Formula	System	Method	Remark	Cation relaxation energy (E_rearranged − E_neutral geometry) [eV]
gaseous CBr3I	name: tribromoiodomethane	ωB97M-V//ωB97X-D3(BJ)	the ion is at best metastable	-0.26